Simulation summary

DD-r²SCANH run on gallium sesquisulfide [I4_1md, No. 109] finished: calculated E_gap = 4.49 eV; vs experiment: Ga2S3 (Cc): band gap = 3.4 eV
MACE-MPA-0 (machine-learned potential) run on intermetallic CoAg5 [P4/mmm, No. 123] finished: incompressibility = 92 GPa
optB88-vdW run on Sc4S [R-3m] finished: volume = 22.3 Å³/atom
mBEEF run on Cu2Al2STe3 [C2] finished: calculated E_gap = 1.60 eV
r²SCAN run on intermetallic MoRh2 [Cmcm, No. 63], on the lattice of MoPd2 finished: electron-phonon coupling constant λ = 0.613, electronic MFP λ_e (T = 300 K) = 3.359 nm
r²SCAN run on Nb3TiRh2 [P4mm], on the lattice of Hf3TiRh2 (remark: without LO-TO splitting) finished: top zone-centre optical mode = 219 cm⁻¹
GGA-PBEsol run on antiperovskite Sc3AlC [Pm-3m] finished: ΔE_f = -0.63 eV/atom
r²SCAN run on LiAg2Ge [Fm-3m] finished: density of states within about 0.2 eV of the Fermi energy = 0.237 states/eV per atom, ⟨v_F⟩ = 10.83 10⁵ m/s, Drude ħω_p (rms average over x, y and z) = 6.720 eV, bulk resistivity × MFP, directional mean = 11.84 10⁻¹⁶ Ω m²
AM05 run on ordered Mg0.25Zn0.5Cd0.25S0.25Te0.75 [Pm, No. 6] (remark: doubtful: it includes the strain energy of another functional's geometry) finished: excess enthalpy over a mechanical mixture of Pm MgZn3STe3 and Pm MgCd3STe3 = -15.47 meV atom⁻¹
rSCAN run on Cd2SSe [P-4m2] finished: calculated E_gap = 1.18 eV
PBEsol+DMFT run on tantalum vanadium germanide TaVGe [P-62m, No. 189] finished: largest long-lived d-shell local moment in the paramagnetic state = 0.648 μ_B, maximum short-time (τ = 0) d-shell moment = 1.952 μ_B, m*/m_band = 1.486
RPA@r²SCAN run on niobium aluminum nitride NbAlN2 [P3m1, No. 156] (remark: doubtful: it includes the strain energy of another functional's geometry) finished: ΔE_f = -0.91 eV/atom
r²SCAN run on SrZnO2 [R-3m] finished: effective mass of electrons = 0.55 m_e
r²SCAN+SOC run on intermetallic V7Pt [I4/mmm, No. 139] finished: density of states within about 0.2 eV of the Fermi energy = 0.702 states/eV per atom
PET-MAD-S 1.6 (machine-learned potential) run on ordered Zn0.5Mg0.5Se0.25Te0.75 [R3m, No. 160], +2% uniaxial strain along [11-20], other dimensions held (remark: without LO-TO splitting) finished: top zone-centre optical mode = 291 cm⁻¹
HISS+SOC run on Al2CaSeTe3 [P1, No. 1] (remark: doubtful: the cells may differ in a second way, such as a distortion that only some of them made, so their differences needn't come from the stated change) finished: calculated E_gap = 3.54 eV